{"formula": "monoclinic P2Se4Ti3Zr", "sg": "Pm", "xc": "LDA", "remark": "doubtful: it includes the strain energy of another functional's geometry", "formation energy [eV per atom]": -1.23}
{"formula": "HfTi3C2N2", "sg": "Pmmm", "xc": "r²SCAN+SOC", "density of states within about 0.2 eV of the Fermi level [states/eV per atom]": 0.277}
{"formula": "In4GaP4As", "sg": "Imm2", "xc": "HSE06", "calculated smallest direct gap [eV]": 1.216, "hole mass (harmonic mean over directions) [m_e]": 0.172}
{"formula": "tetragonal CuLi4", "sg": "I4/mmm", "xc": "r²SCAN", "density [g/cm³]": 1.795, "mean distance to the nearest neighbour [Å]": 2.693, "lattice constant a [Å]": 2.844, "lattice constant c [Å]": 20.89, "mean distance from the Li site to its 12 nearest neighbours [Å]": 2.942}
{"formula": "cubic AgNaSe", "sg": "F-43m", "xc": "r²SCAN", "volume [Å³ per atom]": 22.9}
{"formula": "hexagonal Cu2Mg3Sc3", "sg": "P-62m", "xc": "optB88-vdW", "density of states within about 0.2 eV of the Fermi level [states/eV per atom]": 0.995}
{"formula": "orthorhombic AgAu2", "sg": "Immm", "xc": "BEEF-vdW", "calculated band gap [eV]": 0.00}
{"formula": "trigonal Al2Se3", "sg": "P3m1", "xc": "HSE06+D3(BJ)", "calculated band gap [eV]": 2.18, "experiment": "Al2Se3 (α): band gap 3.1 eV"}
{"formula": "orthorhombic Ag2F5OSb", "sg": "Imm2", "xc": "r²SCAN", "formation energy [eV per atom]": -1.72}
{"formula": "rhombohedral Mo6Ta", "sg": "R-3m", "xc": "OFR2", "density of states within about 0.2 eV of the Fermi level [states/eV per atom]": 0.499}
{"formula": "Ni2GaSb", "sg": "P-6m2", "case": "on the lattice of Ni2SnSb", "xc": "PBEsol", "resistivity from phonons at 300 K (in the basal plane) [μΩ cm]": 8.241, "resistivity from phonons at 300 K (along c) [μΩ cm]": 23.08, "electron-phonon coupling constant λ": 0.360, "electrons' mean free path at 300 K [nm]": 8.960}
{"formula": "CuTaSn", "sg": "P63/mmc", "xc": "PBEsol", "calculated band gap [eV]": 0.00}
{"formula": "hexagonal Cu2NiSn2", "sg": "P-6m2", "case": "lattice parameters set to PdCu2Sn2 values", "xc": "HSE12s", "lowest optical phonon at the zone centre (negative if imaginary) [cm⁻¹]": 67.83}
{"formula": "rhombohedral BaCa3Ge8", "sg": "R32", "xc": "r²SCAN", "remark": "without LO-TO splitting", "highest zone-center phonon frequency [cm⁻¹]": 248}
{"formula": "hexagonal AgAuNa2Se2", "sg": "P-6m2", "xc": "LDA", "lowest optical phonon at the zone centre (negative if imaginary) [cm⁻¹]": -53.34}
{"formula": "rhombohedral Br8HfZr3", "sg": "R3m", "xc": "HSE06+D3", "calculated band gap [eV]": 1.16}
{"formula": "cubic BiIn4Sb3Sn4", "sg": "P-43m", "xc": "PET-OMAD-S (machine-learned potential)", "remark": "doubtful: the cell and its end members may not have kept one structure", "energy of mixing from InSnBi and InSnSb in the F-43m structure [meV/atom]": -2.231}
{"formula": "rhombohedral CdPb3Se4", "sg": "R-3m", "xc": "optB88-vdW", "remark": "doubtful: it includes the strain energy of another functional's geometry", "formation energy [eV per atom]": -0.56}
{"formula": "tetragonal AlCo2Ge5Ni4", "sg": "I4/mmm", "xc": "PET-OMat-S (machine-learned potential)", "elastic constant C44 [GPa]": 12.04, "Poisson's ratio (Hill average)": 0.443, "longitudinal speed of sound in a polycrystal [km/s]": 4.353, "transverse speed of sound in a polycrystal [km/s]": 1.395, "elastic Debye temperature [K]": 203.1}
{"formula": "rhombohedral KNbO6Sc2", "sg": "R3", "case": "lattice parameters set to KLu2NbO6 values", "xc": "PBEsol", "remark": "without LO-TO splitting", "highest zone-center phonon frequency [cm⁻¹]": 665}
{"formula": "ilmenite NiO3Ti", "case": "uniaxial [0001] strain of -1%", "xc": "SevenNet-l3i5 (machine-learned potential)", "remark": "not the ground state", "energy relative to the unstrained cell [meV/atom]": 0.577, "uniaxial stress, positive in tension [GPa]": -1.772}
{"formula": "monoclinic NbO8P2Pb", "sg": "C2/m", "xc": "HISS", "remark": "doubtful: a missing or small moment may come from starting with too little spin, or none", "calculated band gap [eV]": 0.00}
{"formula": "Au2NiIn", "sg": "I-4m2", "case": "on the lattice of Au2AgIn", "xc": "r²SCAN", "calculated band gap [eV]": 0.00}
{"formula": "monoclinic BaCaO5Sr3", "sg": "Cm", "xc": "HSE06", "calculated band gap [eV]": 4.45}